harmonic transition-state theory on rev-vdW-DF2 run on RhCl(PF3)2 + Zn → Rh(PF3)2 + ZnCl reaction with all species adsorbed on Rh(111) (remark: this method missed its lab check on barriers; the saddle is only one stage's, and another may be higher; DFT didn't follow the whole path) finished: log10 of the forward rate constant in s⁻¹ at 200 °C, per site at unit coverages = 12.0, log10 of the forward rate constant in s⁻¹ at 300 °C, per site at unit coverages = 12.1, log10 of the forward rate constant in s⁻¹ at 400 °C, per site at unit coverages = 12.2, log10 of the reverse rate coefficient in s⁻¹ per surface site at 300 °C, for unit coverages of the reacting species = 12.4
transition-state theory on ωB97M-V//r2SCAN+rVV10 with a CCSD(T) cluster correction run on α-cristobalite SiO2(101) with single silanols (one OH per surface Si) at 4.9 per nm², reaction O-Sn(NMe2)3* + NH3 → O-Sn(NH2)(NMe2)2* + HNMe2 (co-reactant's ligand exchange; following O-H* + Sn(NMe2)4 → O-Sn(NMe2)3* + HNMe2; the grafted Sn is bonded to one O of the surface), 1.63 nm² slab cell (remark: r2SCAN+rVV10 missed its lab check on barriers; the products lie above the transition state) finished: log₁₀ of the rate of crossing the barrier from the gas, per free site, in s⁻¹, at p = 1 Torr and T = 100 °C = 2.9, log₁₀ of the rate of crossing the barrier from the gas, per free site, in s⁻¹, at p = 1 Torr and T = 200 °C = 2.5, log₁₀ of the rate of crossing the barrier from the gas, per free site, in s⁻¹, at p = 1 Torr and T = 300 °C = 2.3, log₁₀ of the rate of crossing the barrier from the gas, per free site, in s⁻¹, at p = 1 Torr and T = 400 °C = 2.1, log10 k_ads→TS (k in s⁻¹) at 100 °C = 5.4, log10 k_ads→TS (k in s⁻¹) at 200 °C = 6.7
r2SCAN+rVV10 run on free-standing (011) slab of polar orthorhombic (Pca21) ZrO2 with 8 cation layers, bulk P ∥ c, 1×2 cell, 3 × [OH⁻(ads) on the +P face, H⁺(ads) on the −P face] per 76 Å² cell (remark: not checked against measurements; it may have no barrier to the lower form; only metastable) finished: average Bader charge on the cations of cation plane 1, counting from the surface with positive polarization charge = 2.62 e, average Bader charge on the cations of cation plane 2, counting from the surface with positive polarization charge = 2.68 e, average Bader charge on the cations of cation plane 3, counting from the surface with positive polarization charge = 2.68 e, average Bader charge on the cations of cation plane 4, counting from the surface with positive polarization charge = 2.68 e, average Bader charge on the cations of cation plane 5, counting from the surface with positive polarization charge = 2.68 e, average Bader charge on the cations of cation plane 6, counting from the surface with positive polarization charge = 2.67 e
ωB97M-V//PBE0-D3(BJ) run on gas-phase reaction SiH3(SMe) → SiH2 + MeSH (remark: not checked against measurements; the saddle lies below the separated products) finished: ΔH^‡(298 K), single step = 252.2 kJ/mol, Δ‡G (one step, 298 K, 1 bar) = 251 kJ/mol, Δ‡G (one step, 500 K, 1 bar) = 250 kJ/mol, Δ‡G (one step, 700 K, 1 bar) = 249 kJ/mol
ωB97M-V/SMD//B3LYP-D4 run on second intermediate in the cleavage of the Si–O bond of the SiO2 cluster model SiF3-OSiH3 by H2F3⁻ in aqueous solution, 3 further explicit waters, etchant at 1 mol/L, associative path; at this point: adduct finished: Si(central)–O(leaving) Wiberg index = 0.48, IAO atomic charge at the Si centre = 1.98 e, charge of the departing O atom in the intrinsic atomic orbital basis = -0.96 e
r2SCAN+rVV10 run on polar orthorhombic (Pca21) HfO2 with V on 6.25% of the cation sites and N on 3.12% of the anion sites, zero pressure, one Hf30V2O62N2 SQS finished: mean Bader net atomic charge on vanadium = 2.19 e, mean Bader net atomic charge on hafnium = 2.73 e, mean Bader net atomic charge on oxygen = -1.35 e, mean Bader net atomic charge on nitrogen = -1.18 e
r2SCAN+rVV10 run on 5-atom Al nucleus on H-terminated Si(111) (1 H per top Si), minimum-energy surface-parallel geometry finished: shortest Al-Al internuclear distance in the cluster = 2.47 Å, nearest-neighbor distance to a surface H atom = 2.11 Å, total Hirshfeld spin moment of the cluster = 0.8 μB, cluster–support adhesion energy, E_adh (gas-phase cluster fixed in the adsorbed geometry as reference, positive for binding) = 0.55 eV
RPBE//rev-vdW-DF2 run on CH3C(CH3)O adsorbed on Si/Ti-terminated C54-TiSi2(131) (axes a < b < c) (remark: the same calculation in rev-vdW-DF2 missed its lab check) finished: surface binding energy of the adsorbate, Eb (negative if bound) = -0.98 eV, ΔE_form with CH4, H2O and H2 gases as the energy reference = 2.20 eV
r2SCAN ΔSCF on r2SCAN+rVV10 geometries run on amorphous Al2O3 with 7.2 OH per nm², C atom (in C2F3O2; bonded to 3 F and C) of reacted CF3COOH (split into C2F3O2 (on Al) and H (on O)), coverage 0.90 per nm² (remark: its lab check passed, but had no case like this; one small patch, and a learned potential made the glass; the surface is metastable, as it has a lower form; other products may be lower) finished: C 1s XPS binding energy referred to the vacuum level of the surface before adsorption and calibrated to a single measured peak = 297.75 eV
LAK + Landauer transport run on Σ9 (114)[1-10] symmetric tilt grain boundary in rock-salt TiC (remark: the same calculation in r2SCAN missed its lab check on pure metals' clean boundaries) finished: RA = 6.97 fΩ m², ⟨R⟩, average electron reflection probability = 69.2 %, area-normalised Landauer conductance, G/A = 0.09921 ×10¹⁵ S/m²
hybrid DFT (HSE06) run on cubic boron monoarsenide, Al_B center, each chemical potential set to the energy per atom of the pure element (remark: not checked against measurements) finished: E_form (EF at midgap) = 1.01 eV, most stable charge state with the Fermi level at midgap = 0.00 e, E_form at the VBM (q = 0) = 1.01 eV
r2SCAN on r2SCAN+rVV10 geometries run on pristine NiAl (110) facet, surface Al atom (bonded to 6 Ni and 4 Al, and to O of the adsorbate; 0.1 Å above the adsorbate-free surface's top heavy atom; one of 2 alike) beside intact adsorbed SO2, surface coverage 1.08 nm⁻² finished: ground-state Bader charge of Al = 1.86 e, final-state Bader charge of Al, including the core-hole charge = 0.61 e, initial-state ΔBE(Al 2p3/2) range across like atoms (max − min) = 0.06 eV